Compound; Method; Remark; Rate per path of hopping in the easiest direction (25 °C) [s⁻¹]; Rate per path of hopping in the easiest direction (100 °C) [s⁻¹]; Rate per path of hopping in the easiest direction (250 °C) [s⁻¹]; Rate per path of hopping in the easiest direction (400 °C) [s⁻¹]
a single Ru adatom on Cu(100) under 1.5% of biaxial compression; transition-state theory on PBEsol with r2SCAN+rVV10's prefactor; not checked against measurements; 0.0041; 4.2; 11000; 900000